PBEsol run on BiCdSbSn in I212121 finished: energy of mixing from CdSnBi2 and CdSnSb2 in the I-42d structure = -0.020 meV/atom